Simulation summary

r2SCAN meta-GGA gives Ca2PtSrY [P4/mmm] a CIELAB lightness L* of 81, an a* of 0.00, a b* of 5 and a metric chroma C*ab of 5.
r2SCAN meta-GGA gives Au3CuGa4Y2 [P-4m2] a CIELAB lightness L* of 78, an a* of 2, a b* of 9 and a metric chroma C*ab of 9.
r2SCAN meta-GGA predicts that Y2Pt3ZnGa4 [P-4m2] has a CIELAB lightness L* of 80, an a* of 1, a b* of 16 and a metric chroma C*ab of 16.
r2SCAN meta-GGA predicts that LaPd2PtSi [P4mm] has a CIELAB lightness L* of 74, an a* of 3, a b* of 0.00 and a metric chroma C*ab of 3.
r2SCAN meta-GGA gives BaSn4 [I4/mmm] a CIELAB lightness L* of 83, an a* of -3, a b* of -2 and a metric chroma C*ab of 3.
r2SCAN meta-GGA gives Ca3Pt2Sb3 [Cmcm] a CIELAB lightness L* of 71, an a* of 4, a b* of -5 and a metric chroma C*ab of 6.
r2SCAN meta-GGA gives V2Co3B2 [Cmmm] a CIELAB lightness L* of 81, an a* of -1, a b* of 0.00 and a metric chroma C*ab of 1.
r2SCAN+U predicts that Cu2Mo3O12Yb [P21/m] has a CIELAB lightness L* of 47, an a* of 4, a b* of -3 and a metric chroma C*ab of 5.
r2SCAN meta-GGA gives AlCuSr2Zn6 [R-3m] a CIELAB lightness L* of 84, an a* of -1, a b* of 2 and a metric chroma C*ab of 2.
r2SCAN meta-GGA gives Er3Pd8Sb4 [Fm-3m] a CIELAB lightness L* of 71, an a* of 4, a b* of 2 and a metric chroma C*ab of 4.
r2SCAN meta-GGA predicts that NNi6Pd2 [Fm-3m] has a CIELAB lightness L* of 83, an a* of 2, a b* of 2 and a metric chroma C*ab of 3.
r2SCAN meta-GGA gives RuSc2Zn [Fm-3m] a CIELAB lightness L* of 75, an a* of -7, a b* of 1 and a metric chroma C*ab of 7.
r2SCAN meta-GGA gives AuPd8Sb2 [C2/m] a CIELAB lightness L* of 80, an a* of 1, a b* of 3 and a metric chroma C*ab of 3.
r2SCAN meta-GGA gives HfRuSi [P-62m] a CIELAB lightness L* of 76, an a* of -1, a b* of 0.00 and a metric chroma C*ab of 1.
r2SCAN meta-GGA predicts that AuNi3Y4 [Pmm2] has a CIELAB lightness L* of 80, an a* of -1, a b* of 3 and a metric chroma C*ab of 3.
r2SCAN meta-GGA gives BiIn12Sn3 [P4/mmm] a CIELAB lightness L* of 94, an a* of -1, a b* of 0.00 and a metric chroma C*ab of 1.
r2SCAN meta-GGA gives ordered Hf1.5Ti0.5N [Amm2] a CIELAB lightness L* of 72, an a* of 0.00, a b* of -2 and a metric chroma C*ab of 2.
r2SCAN meta-GGA predicts that Ti4CN2 [Cmcm] has a CIELAB lightness L* of 78, an a* of 0.00, a b* of 7 and a metric chroma C*ab of 7.
r2SCAN meta-GGA predicts that ordered TiGe1.5Si0.5 [Pmma] has a CIELAB lightness L* of 77, an a* of 1, a b* of -1 and a metric chroma C*ab of 1.
r2SCAN meta-GGA predicts that AgMgSr2 [P4/mmm] has a CIELAB lightness L* of 75, an a* of -3, a b* of -10 and a metric chroma C*ab of 10.
r2SCAN+rVV10 gives CsSbTl [P-1] a CIELAB lightness L* of 66, an a* of 1, a b* of -9 and a metric chroma C*ab of 9.
r2SCAN meta-GGA predicts that Al2La4Mg [R-3m] has a CIELAB lightness L* of 79, an a* of 1, a b* of -4 and a metric chroma C*ab of 4.
r2SCAN meta-GGA gives Ti2PdN [R3m] a CIELAB lightness L* of 77, an a* of 6, a b* of 4 and a metric chroma C*ab of 7.
r2SCAN meta-GGA predicts that Sc5Ni4Ru [P4/mmm] has a CIELAB lightness L* of 67, an a* of 6, a b* of -2 and a metric chroma C*ab of 6.